First-principles data

compound	case	functional	remark	result
perovskite SrTiO3 with 1 Ba for Sr in 4 formula units	(001) film at +2% biaxial strain, space group Pmm2, pseudocubic axes a ≤ b, single domain at 0 K and fixed strain	r2SCAN+rVV10 with PBEsol's Born charges and ε∞	this method missed its lab check; functionals give different space groups; for one orientation of the dopants; the cell is polar, so this may be a frozen ferroelectric's response; omits the quantum motion that keeps real SrTiO3 non-polar	average static dielectric constant 68.0; static relative permittivity along the film normal 99.7; εa(0) 52.2; static dielectric constant along b 52.2; static dielectric constant along c 99.7
polar orthorhombic (Pca21) ZrO2 with Gd on 6.25% of the cation sites, Ga on 6.25% of the cation sites and compensating vacancies on 3.12% of the O sites	stress-free, one quasi-random Zr28Gd2Ga2O62 cell	r2SCAN+rVV10	-	orientationally averaged static dielectric constant, clamped cell 32.8; long-axis (a) static dielectric constant, strain-clamped 21.9; strain-clamped static dielectric constant εbb 25.9; static dielectric constant along the polar c axis at fixed strain 50.6
TiO₂:Si (rutile, 1 Si_Ti in 8 f.u.)	single-domain (110)-oriented film, pseudomorphic on IrO₂, Cm symmetry, axes of the ideal rutile cell with a ≤ b, at 0 K and constant strain	DFT-LDA	the same calculation in r2SCAN+rVV10 missed its lab check; for one orientation of the dopants; the cell is polar, so this may be a frozen ferroelectric's response; undoped rutile TiO2 comes out much too soft	average static dielectric constant 54.7; static relative permittivity along the film normal 61.6; εa(0) 59.8; static dielectric constant along b 59.8; static dielectric constant along c 44.3
polar orthorhombic (Pca21) ZrO2 with Cd on 6.25% of the cation sites and compensating vacancies on 3.12% of the O sites	stress-free, one quasi-random Zr30Cd2O62 cell	HSE	-	orientationally averaged static dielectric constant, clamped cell 24.4; long-axis (a) static dielectric constant, strain-clamped 21.1; strain-clamped static dielectric constant εbb 25.3; static dielectric constant along the polar c axis at fixed strain 26.6
polar orthorhombic HfO₂ with Ce substituting for 6.25% of the cations	(111) layer biaxially strained by -2%, one Hf₃₀Ce₂O₆₄ quasirandom cell, no configurational averaging	DFT-LDA	not checked against measurements	orientationally averaged static dielectric constant, clamped cell 21.5; clamped out-of-plane dielectric constant of the film (static) 22.8; mean high-frequency relative permittivity 5.35; long-axis (a) static dielectric constant, strain-clamped 19.1; strain-clamped static dielectric constant εbb 23.3; static dielectric constant along the polar c axis at fixed strain 22.2
layered Ruddlesden-Popper perovskite Ba₃Ti₂O₇	(001) film at 0% biaxial strain, space group Fmm2, the ideal Ruddlesden-Popper cell's axes a ≤ b, single domain at 0 K and fixed strain	GGA-PBEsol	the same calculation in r2SCAN+rVV10 missed its lab check; functionals disagree on how polar it is; the cell is polar, so this may be a frozen ferroelectric's response	average static dielectric constant 57.5; static relative permittivity along the film normal 28.7; εa(0) 71.9; static dielectric constant along b 71.9; static dielectric constant along c 28.7
dual cation-doped m-HfO₂ (P21/c) with La on 6.25% and Sc on 6.25% of cation sites and charge-compensating vacancies on 3.12% of O sites	fully relaxed, single Hf₂₈La₂Sc₂O₆₂ SQS	HSE	-	orientationally averaged static dielectric constant, clamped cell 17.5; smallest principal component of the clamped static dielectric tensor 15.0; intermediate principal low-frequency dielectric constant at constant strain, ionic plus electronic 18.0; greatest principal value of the static relative permittivity tensor at zero strain change 19.3
TiO₂:Si (rutile, 1 Si_Ti in 8 f.u.)	(001) film at +2% biaxial strain, space group C2, the ideal rutile cell's axes a ≤ b, single domain at 0 K and fixed strain	DFT-LDA	the same calculation in r2SCAN+rVV10 missed its lab check; functionals disagree on how polar it is; the cell is polar, so this may be a frozen ferroelectric's response; undoped rutile TiO2 comes out much too soft	average static dielectric constant 130; static relative permittivity along the film normal 145; εa(0) 122; static dielectric constant along b 122; static dielectric constant along c 145